Computed values

## In-Ga-O in the amorphous phase (In:Ga at. ratio 1:5), Ga atom (bonded to 5 O; 3.78 Å from the defect) at an O vacancy holding one H (charge +1; as H on metal; the missing O was bonded to 1 In and 2 Ga; nearest metals Ga at 1.7 Å, In at 2.1 Å, Ga at 2.3 Å, Ga at 3.2 Å and Ga at 3.4 Å)
r2SCAN results
remark: not checked against measurements; a learned potential made the glass; without the cell's charged background, about 0.2 eV higher per unit of positive charge; with the core hole its sign may differ
initial-state Ga 1s binding energy relative to the average for gallium in the defect-free film: -0.15 eV
initial-state contribution to the Ga 1s binding energy shift, referenced to the same atom with no defect present: 0.09 eV

## Al₃Hf (I4/mmm), freestanding 0.66 nm (001) film, D0_22, 3-layer slab with Al termination on both sides
r2SCAN results
remark: not checked against measurements
energy ΔE above the bulk crystal at T = 0 K with Al metal as the reservoir for atoms in excess of stoichiometry: 0.422 eV/atom
nominal-area surface energy γ (0 K, excess atoms at the chemical potential of bulk Al metal): 1.32 J/m²

## a-InGaZnO (In:Ga:Zn = 3:2:1), Ga atom (bonded to 5 O at 1.86 to 2.05 Å), sample 4, generated by quenching, no defect introduced
r2SCAN with semicore states results
remark: such values missed their lab check; a learned potential made the glass
⁷¹Ga quadrupole coupling C_Q (eQV_zz/h): -22.2 MHz

## splitting of surface-bound SiH₂I₂ into surface-bound SiH₂I and I on the Ni/Si-terminated (111) face of NiSi already carrying 8.6 CO adsorbates per square nanometer, supercell area of 1.16 nm²
r2SCAN+rVV10//rev-vdW-DF2 results
remark: the same calculation in rev-vdW-DF2 missed its lab check on clean surfaces' barriers; the layer rearranges into a higher form than its reference, and a lower one may exist
transition-state energy relative to the gas-phase reactant: 2.00 eV

## amorphous ZrO2 on amorphous Al2O3, Zr atom (bonded to 6 O at 2.08 to 2.22 Å and 1 H at 2.15 Å; bonded to the added H; 4.8 Å into the amorphous ZrO2 from the interface) at interstitial H (charge -1; 4.0 Å into the amorphous ZrO2 from the interface) in a stack
HSE06 ΔSCF results
remark: atoms' shifts narrowly missed their lab check; one small model of the interface; includes a wider rearrangement of the stack
XPS binding-energy shift of Zr 3d from the same atom's defect-free value: -0.24 eV

## bare TiN(100), Cl atom (in AlCl2; bonded to Al, and to Ti of the surface; one of 2 alike) of the adsorbed product of the step AlCl3 → AlCl2* + Cl*, coverage 0.86 per nm²
PBEsol ΔSCF on r2SCAN+rVV10 geometries results
remark: its lab check passed, but had no case like this; the product may have lower forms
Cl 2p3/2 binding energy (referenced to the Fermi level, calibrated to one measured line): 199.42 eV

## [Pt(C₃H₂O₄)₂]²⁻(aq), square planar, singlet, ligand bound by 4 carboxyl O; ligand, in any protonation state: malonate
B3LYP-D4/C-PCM with no outer waters results
zero-point vibrational energy: 289.0 kJ mol⁻¹
coordination number of Pt: 4

## T-phase (P42/nmc) ZrO₂ (101) film with 6 layers of metal ions and vacuum on both sides, indexed on a 3.6 × 3.6 × 5.2 Å cell, with 2 H2O taken up on each face, doped with 1 La for Zr and 1 interstitial H per 45 Å² cell, dopants in the second cation layer
r2SCAN+rVV10 results
remark: not checked against measurements; sensitive to the arrangement of H
change in the vacuum level difference across the slab relative to the undoped slab (surface closer to the dopants minus surface farther away): 0.04 eV

## transition state 1 of the aqueous Si(OH)₃-NH₂ + HF reaction (Si-N cleavage, silicon nitride cluster model), 1 further explicit water, etchant at 1 mol/L, associative path; at this point: Si-F forms
ωB97M-V/SMD//B3LYP-D4 results
Wiberg bond index of the Si–N bond to the leaving group: 0.55
central Si atomic charge (IAO): 1.93 e
IAO partial charge of the leaving nitrogen atom: -0.79 e
Wiberg bond index of the forming Si–F bond: 0.07

## amorphous HfO2 on amorphous InGaZnO4, added O atom (bonded to 3 Hf at 2.03 to 2.28 Å; 5.7 Å into the amorphous HfO2 from the interface) at interstitial O (charge -2; 5.8 Å into the amorphous HfO2 from the interface) in a stack
HSE06 results
remark: one small model of the interface; includes a wider rearrangement of the stack; atoms move off their sites
ground-state IAO charge of O: -0.77 e

## the gas-phase dissociative electron attachment e⁻ + W(CO)5(PMe3) → W(CO)5⁻ + PMe3
r2SCAN-D4//ωB97X-D3(BJ) results
remark: not checked against measurements
0 K thermochemical limit for the reaction: -0.09 eV

## a Si vacancy with added 4 H near the interface of SiO2 on the polar faces of 4H-SiC, 0.7 Å into the 4H-SiC from interface 1, the Si face, (0001), of 4H-SiC against SiO2
HISS results
remark: one site in one model; one charge is only metastable; the defect moves or rebonds away from this site; includes a wider rearrangement of the stack; its depth differs with its charge; a broken-symmetry spin state; the same calculation in HSE06 missed its lab check
(+3/+2) charge transition level above the VBM of 4H-SiC: -1.34 eV

## F-43m phase of BP with Si-for-B substitution at 6.25% of the B positions (doping level 2.7×10²¹ cm⁻³), periodic charge-neutral doping, pristine r2SCAN lattice constants, SOC not included
HSE06 on r2SCAN geometries results
remark: not checked against measurements
root-mean-square matrix element for electron scattering by dopants, multiplied by the cell volume, at wavevector transfer 1.39 Å⁻¹ and 0.10 eV from the band edge: 37 eV Å³

## SiFI₃ + HI → SiI₄ + HF (gas-phase protonolysis)
transition-state theory with Eckart tunneling on ωB97M-V//ωB97X-D3(BJ) results
remark: this method missed its lab check on rates
log10(k∞/cm³ molecule⁻¹ s⁻¹) at 100 °C: -39.9
log10(k∞/cm³ molecule⁻¹ s⁻¹) at 200 °C: -34.2
log10(k∞/cm³ molecule⁻¹ s⁻¹) at 300 °C: -30.6
log10(k∞/cm³ molecule⁻¹ s⁻¹) at 400 °C: -28.0

## oxygen vacancy near the Al₂O₃/In₀.₅Ga₀.₅As(110) interface, 4.2 Å into the amorphous Al2O3 from interface 2, the lower (110) face of In0.5Ga0.5As against Al2O3, at a site bonded to 3 Al
HISS results
remark: one site in one model; shallow levels aren't counted; includes a wider rearrangement of the stack; a lower structure may be missing
lowest-energy charge state with the Fermi level at the In₀.₅Ga₀.₅As valence band edge: 2 e
q (EF at In₀.₅Ga₀.₅As CBM): 0.00 e

## amorphous HfF4, ligand transfer F* + SOCl2 → Cl* + SOFCl, which hands Cl to a top Hf atom (originally bonded to 6 F), 1.39 nm² cell
HSE06-D3(BJ)//r2SCAN+rVV10 results
remark: r2SCAN+rVV10 missed its lab check on barriers; a lower path may exist; one site of one small amorphous model; the barrier may be largely the molecule's release from another site
intrinsic activation energy (relative to the adsorbed reactant): 1.00 eV
ΔETS (relative to the separated reactants): 0.01 eV
barrier for the reverse step, starting from the adsorbed products: 0.22 eV
Ea,overall (largest rise from any state to a later one, incl. desorption): 1.08 eV

## 4H-SiC, Ru_{Si} center, 4H polytype, charge +1, spin 1/2, on the hexagonal site of Si, about C1 symmetry, nucleus: Ru with 4 C at 1.95 to 1.97 Å, part of the defect and with the most spin
HSE06 results
remark: transition-metal guests' couplings missed their lab check; sensitive to the k-mesh; rough, as it's sensitive to the k-mesh; the orbital term is left out, and may be large
principal ¹⁰¹Ru hyperfine coupling constant of smallest magnitude: -2.95 MHz
¹⁰¹Ru HFC principal value Ai (middle in magnitude): 46.0 MHz
¹⁰¹Ru A-tensor eigenvalue with the largest absolute value: 99.8 MHz
A_iso core-polarization term for ¹⁰¹Ru: 18.8 MHz

## a-InGaZnO (In:Ga:Zn = 4:1:1), In atom (bonded to 6 O; to 5 O without the defect; 3.92 Å from the defect) at an O vacancy holding one H (charge -1; as H on metal; the missing O was bonded to 4 In; nearest metals In at 1.9 Å, In at 1.9 Å, In at 2.2 Å, In at 2.7 Å and In at 3.9 Å)
r2SCAN results
remark: not checked against measurements; a learned potential made the glass; it may ionize in a larger cell; metals trap two of the electrons, and in HSE06 such forms are almost never as stable as charge +1; without the cell's charged background, about 0.2 eV higher per unit of positive charge; with the core hole its sign may differ
initial-state In 1s binding energy relative to the average for indium in the defect-free film: -0.09 eV
initial-state contribution to the In 1s binding energy shift, referenced to the same atom with no defect present: -0.19 eV

## In-Zn-O in the amorphous phase (In:Zn at. ratio 5:1), Zn atom (bonded to 4 O; 2.74 Å from the defect) at an O vacancy holding two H (charge +2; as one H on metal and a hydroxyl; the missing O was bonded to 2 In and 1 Zn; nearest metals Zn at 1.9 Å, In at 2.3 Å, In at 2.5 Å, Zn at 2.7 Å and In at 3.4 Å)
r2SCAN results
remark: such values missed their lab check; a learned potential made the glass
⁶⁷Zn quadrupole coupling C_Q (eQV_zz/h): 16.9 MHz
EFG asymmetry parameter η: 0.57

## dissociation of adsorbed MoO₂Br₂ into adsorbed MoOBr₂ and O on NH-precovered Mo(321) (12.6 NH per nm²), supercell area of 1.11 nm²
harmonic transition-state theory on rev-vdW-DF2 results
remark: this method missed its lab check on clean surfaces' barriers; it may split as it lands; a ligand has nearly left the adsorbed molecule; the barrier may be far too high, as the top wasn't joined to the reactant; no saddle, as the path falls straight to the products; may be too fast, as any rise to the separated fragments isn't counted
log10 of the forward rate coefficient in s⁻¹ at 200 °C: 4.6
log10 of the forward rate coefficient in s⁻¹ at 300 °C: 5.9
log10 of the forward rate coefficient in s⁻¹ at 400 °C: 6.9

## AlF₃, primary knock-on fluorine atom, α-AlF₃, 2 Al neighbours, 176-atom supercell at 0 K, PKA direction ≈3° from [1̄010], 78° from the closest bond direction, impact parameter 0.2 Å with the F atom 3.4 Å ahead, single trajectory at E_PKA = 20.6 eV
HSE06 on r2SCAN geometries results
remark: not checked against measurements
maximum potential energy along the trajectory relative to the perfect crystal: 14.38 eV

## amorphous In-Zn oxide (In:Zn = 1:1), In atom (bonded to 6 O; 3.33 Å from the defect) at interstitial H (charge -1; as H on metal; nearest metals Zn at 1.6 Å, Zn at 1.7 Å, In at 3.3 Å, Zn at 3.5 Å and In at 3.6 Å)
r2SCAN results
remark: not checked against measurements; a learned potential made the glass; usually not the lowest form at this charge; without the cell's charged background, about 0.2 eV higher per unit of positive charge; with the core hole its sign may differ
initial-state In 1s binding energy relative to the average for indium in the defect-free film: -0.04 eV
initial-state contribution to the In 1s binding energy shift, referenced to the same atom with no defect present: -0.02 eV

## the gas-phase protolysis Pt(MeCp)(CH3)3 + (CH3)2NNH2 → Pt(CH3N(CH3)NH)(MeCp)(CH3)2 + CH4
ωB97M-V//ωB97X-D3(BJ) results
remark: this method missed its lab check on activation energies
enthalpy barrier at 298 K with respect to the free reactants on the singlet potential energy surface: 190.7 kJ mol⁻¹

## atomic H on Al–Ir-terminated IrAl(110) in the presence of 2.9 adsorbed CH₂CHCH₂ per nm², supercell area of 1.02 nm²
rev-vdW-DF2 results
d_min(H–Ir), adsorbate H to surface Ir: 1.63 Å

## W_3 on Cl-terminated Si(100)-(2×1), one Cl per dimer atom, lowest-energy structure found, surface reactions included
r2SCAN+rVV10 results
remark: this method missed its lab check; it reacts with the surface, and a lower structure may well be missing
E_form per atom (vs. bulk metal): 2.08 eV
mean adsorption energy per atom relative to free atoms (positive = exothermic): 6.27 eV

## [Zr(C₆H₅O₃)(OH)₃(H₂O)] in water, octahedral, singlet, ligand bound by 1 carbonyl O and 1 phenolic O; ligand, in any protonation state: maltolate
B3LYP-D4/C-PCM with 12 explicit outer waters results
mean Zr–O bond length to the ligand's phenol group: 2.172 Å
mean bond length from Zr to the ligand's carbonyl O: 2.276 Å
d_avg(Zr–OH): 2.022 Å
average Zr–Ow bond distance: 2.332 Å
number of solute–H···OH₂ hydrogen bonds to the outer waters: 5
number of H-bonds accepted from outer-shell waters: 6

## the aqueous oxidation of the Si-Si bond of SiH(OH)2-SiH3 (a cluster model of silicon) by H2O2 with F⁻, 3 further explicit waters, etchant at 1 mol/L, its parts already together, multistep oxidation
PBE0-D3(BJ)/SMD//B3LYP-D4 results
remark: this method missed its lab check; the change with temperature is unreliable
log10(k_Eyring/s⁻¹) per bond at 80 °C with 1 mol/L pre-associated etchant: 3.4

## a-Al₂O₃ (7.2 OH/nm²), surface O atom (bonded to Al, and to Si of the adsorbate; level with the adsorbate-free surface's top heavy atom) beside the adsorbed product of the step O-H* + Si2Cl6 → O-Si(SiCl3)Cl2* + HCl (SiCl3 = trichlorosilyl), adsorption density 0.90 nm⁻²
r2SCAN ΔSCF on r2SCAN+rVV10 geometries results
remark: its lab check passed, but had no case like this; one small patch, and a learned potential made the glass; the surface is metastable, as it has a lower form; the product may have lower forms
O 1s binding energy (referenced to the vacuum level of the adsorbate-free surface, calibrated to one measured line): 536.20 eV
XPS chemical shift of O 1s from the substrate component: 0.16 eV
O 1s core-level shift excluding final-state screening, relative to the same line of the substrate: 0.02 eV
final-state contribution to the O 1s core-level shift relative to the substrate peak: 0.14 eV

## baddeleyite-type HfO₂, Fᵢ center, charge state -1, free-carrier scattering neglected, defect concentration 1 × 10²⁰ cm⁻³, T = 300 K, RTA
PBEsol (partly with r2SCAN force constants) + T-matrix and Boltzmann transport results
remark: the same calculation in r2SCAN missed its lab check on dopants that give free carriers; the defect's scattering is probably a little low; the host's anharmonic force constants fit less well than usual
ν at 50% cumulative κL: 2.2 THz
phonon mean free path Λ corresponding to a normalized cumulative thermal conductivity of 50%: 35 nm

## a-InGaZnO (In:Ga:Zn = 1:4:1), H atom (neighbours Ga at 1.63 Å (which has 4 O), Zn at 1.80 Å (3 O); nearest O at 2.34 and 2.42 Å) at interstitial H (charge -1; as H on metal; nearest metals Ga at 1.6 Å, Zn at 1.8 Å, Ga at 2.8 Å, Ga at 2.9 Å and Ga at 3.0 Å)
r2SCAN results
remark: such values missed their lab check, which had only other elements; a learned potential made the glass; usually not the lowest form at this charge
²H quadrupolar coupling constant (C_Q): 0.070 MHz
EFG asymmetry parameter η: 0.18

## amorphous In-Zn oxide (In:Zn = 1:3), O atom (of a hydroxyl; neighbours Zn at 2.01 Å (which has 4 O), In at 2.10 Å (5 O), In at 2.54 Å (6 O); H at 0.997 Å; 1.0 Å from the defect) at interstitial H (charge +1; as a hydroxyl; nearest metals Zn at 2.3 Å, Zn at 2.5 Å, In at 2.8 Å, In at 2.8 Å and In at 3.0 Å)
r2SCAN with half a core hole results
remark: such values missed their lab check; a learned potential made the glass; includes a lasting rearrangement of the glass
O K-edge NEXAFS onset shift referenced to the same atom without the defect: 1.53 eV
defect-induced shift of the same atom's O K-edge absorption centroid: 1.65 eV

## oxidation of the Si–H bond in the silicon cluster model Si(SiH₃)₂(OH)–H by aqueous H₂O₂, stepwise oxidation mechanism, 3 additional explicit waters, etchant concentration 1 mol/L
LC-ωPBE-D3(BJ)/SMD//B3LYP-D4 results
remark: this method missed its lab check; in ωB97M-V/SMD it lies below a neighboring minimum, so is no barrier from that side
relative Gibbs energy of TS1 (Si-O bond forming and H transfer, 25 °C, separated reactants taken as zero): 72.4 kJ mol⁻¹